formula  symmetry  system  functional  remark  E$_b$ (positive if bound) [eV]
cubic Mo (molybdenum)  Im-3m  pair of substitutional silver (replacing molybdenum) and interstitial oxygen atoms, 108-site supercell, pair distance 2.11 Å, no shared host neighbors, O coordinated to 5 Mo  r²SCAN  not checked against measurements; the interaction reaches far, so further shells and periodic images may matter  0.151
cubic Al (aluminum)  Fm-3m  Ti_Al–P_Al defect pair, 108-site cell, d$_{pair}$ = 4.18 Å, site-to-site distance 3.99 Å, 4 host neighbors in common  PBEsol on rescaled r2SCAN geometries  the same calculation in r2SCAN missed its lab check on indium's pairs in Cu and Ag  0.123
cubic Cu (copper)  Fm-3m  Co_Cu–Cl_Cu defect pair, 108-site cell, d$_{pair}$ = 3.60 Å, site-to-site distance 3.57 Å, 4 host neighbors in common  RPBE on rescaled r2SCAN geometries  the same calculation in r2SCAN missed its lab check on indium's pairs in Cu and Ag  -0.057
cubic RuAl (ruthenium aluminide)  Pm-3m  interstitial-interstitial N–O complex, CsCl prototype, 108-site cell, d = 3.02 Å, non-overlapping host neighbour shells, N neighbours: 2 Al + 4 Ru, O neighbours: 2 Al + 2 Ru  r²SCAN  not checked against measurements; the interaction reaches far, so further shells and periodic images may matter  -0.305
hexagonal Ru (ruthenium)  P6$_3$/mmc  Al_Ru–Ti_Ru defect pair, 96-site cell, d$_{pair}$ = 2.77 Å, site-to-site distance 2.65 Å, 4 host neighbors in common  RPBE on rescaled r2SCAN geometries  the same calculation in r2SCAN missed its lab check on indium's pairs in Cu and Ag; may not be converged with the k-mesh  -0.033
cubic Ir (iridium)  Fm-3m  Cu-O complex (substitutional Cu and off-center substitutional O on two Ir sites), supercell of 108 sites, pair distance 4.85 Å, ideal sites 4.72 Å apart, no shared host neighbours, O with 3 neighbouring Ir  PBEsol on rescaled r2SCAN geometries  the same calculation in r2SCAN missed its lab check on indium's pairs in Cu and Ag; may include binding to the vacancy beside O  0.027
cubic Co (cobalt)  Fm-3m  interstitial-interstitial H–O complex, supercell of 108 sites, d(H–O) = 4.31 Å, no host neighbors in common, CN(H–Co) = 6, CN(O–Co) = 6  PBEsol on rescaled r2SCAN geometries  not checked against measurements  -0.013